Computed values

We ran r2SCAN on CsUTiTe5 [Pmma, #51] and found that its DOS within ~0.4 eV of E_F is 0.531 states/eV per atom, its spin polarisation of the electronic states near the Fermi level is 43.91 % and its highest spin magnetic moment among all atomic sites is 2.271 μ_B.
We ran vdW-DF3-opt1 on the (11-20) surface of Ti4SiC2As [P-6m2] (7.7 Å film) and found that its DOS within ~0.2 eV of E_F is 0.480 states/eV per atom.
We ran PET-OMat-S (machine-learned potential) on RhCo4(10-11) [R-3m, #166] (film thickness 4.4 Å) and found that its surface energy is 2.35 J m⁻².
We ran r2SCAN+rVV10 on a substitutional N impurity at the O site (N_O) in Cs4RhO4 [C2/m, #12] (1 in every 16 substituted) and found that its M_tot per cell is 9 μ_B and its highest spin magnetic moment among all atomic sites is 1.466 μ_B.
We ran PBEsol on a neutral Ti vacancy defect (v_Ti) in Ti6Sn2O [P-3m1, #164] (simulation box of 27 atoms) and found that its DOS within ~0.4 eV of E_F is 1.027 states/eV per atom.
When La2ScAlO6 [R3, #146] is calculated with HSE06, the theoretical largest E_g near the Fermi energy is 5.738 eV and the theoretical HOMO-LUMO energy gap ΔE_HL is 5.738 eV.
We ran PBEsol on the (110) surface of C54 TiSi2 [Fddd] (6.2 Å film) and found that its DOS within ~0.2 eV of E_F is 0.495 states/eV per atom.
We ran r2SCAN on CuAl6 [R-3, #148] and found that its volume per atom is 15.2 Å^3/atom.
We ran r2SCAN on Ni4ZnAl3(110) [P4/mmm, #123] (film thickness 8.1 Å) and found that its surface energy is 1.75 J m⁻².
We ran v2-sregTM on neutral antisite Ga on the Zn sublattice (Ga_Zn) in YZnGa2 [P4/mmm, #123] (simulation box of 32 atoms) and found that its DOS within ~0.4 eV of E_F is 0.335 states/eV per atom.
We ran HSE06 on a neutral Si vacancy defect (v_Si) (site 13 of 14) in ordered Sn0.0625Ge0.0625Si0.875 [Cm, #8] (48-atom supercell, elemental reference states) (remark: doubtful: it includes the strain energy of another functional's geometry) and found that its formation enthalpy is 4.00 eV.
When a substitutional I impurity at the Se site (I_Se) in Hf6PtSe2 [P31m, #157] (1 in every 12 substituted) is calculated with GAM, the DOS within ~0.4 eV of E_F is 0.638 states/eV per atom.
We ran r2SCAN+rVV10+SOC on TaNbIn(100) [I4mm, #107] (film thickness 6.9 Å) and found that its DOS within ~0.2 eV of E_F is 1.010 states/eV per atom.
When the (11-20) surface of NaCd4As3 [R-3m] (4.4 Å film) is calculated with HSE06, the ionisation energy is 4.75 eV.
We ran HSE06 on a substitutional Se impurity at the O site (Se_O) (site 7 of 7) in Eu2CoS2Te2O14 [P-1, #2] (1 in every 28 substituted) and found that its theoretical HOMO-LUMO energy gap ΔE_HL is 0.220 eV, its M_tot per cell is 26 μ_B and its highest spin magnetic moment among all atomic sites is 6.450 μ_B.
We ran MS-PBEl on Ba3Mg2(101) [P4/mmm, #123] (film thickness 8.4 Å) and found that its work function is 2.49 eV.
We ran HSE12 on the (11-20) surface of ZnHfN2 [P3m1] (6.5 Å film) and found that its theoretical VBM–CBM gap is 3.40 eV.
We ran vdW-DF3-opt2 on a nanosheet of AuHS [Aem2, #39] (1-layer slab) and found that its CBM depth below vacuum is 3.15 eV.
We ran r2SCAN on TiFePd4 [Cmmm, #65] and found that its a-axis length is 3.900 angstrom, its cell length b is 11.39 angstrom and its c is 3.935 angstrom.
We ran PBEsol on Tl2MnSnTe4(100) [I-42m, #121] (film thickness 4.2 Å) (remark: not the ground state) and found that its net magnetization is 0.62 μB/atom.
We ran HSE06 on a substitutional Cl impurity at the O site (Cl_O) in Y2AuP2O [C2/m, #12] (1 in every 6 substituted) and found that its DOS within ~0.4 eV of E_F is 0.133 states/eV per atom.
When Ag substituting for V in ScVO4 [C2/c] (1 in 4) is calculated with optPBE-vdW, the theoretical HOMO-LUMO energy gap ΔE_HL is 0.693 eV.
We ran r2SCAN on a substitutional Hg impurity at the Ga site (Hg_Ga) (site 1 of 2) in Ga3Al4As7 [I-4m2, #119] (1 in every 6 substituted) and found that its theoretical largest E_g near the Fermi energy is 1.272 eV and its theoretical HOMO-LUMO energy gap ΔE_HL is 0.000 eV.
When the (11-20) surface of Hf3NbC2Si2 [P3m1] (8.0 Å film) is calculated with TM, the DOS within ~0.2 eV of E_F is 0.433 states/eV per atom.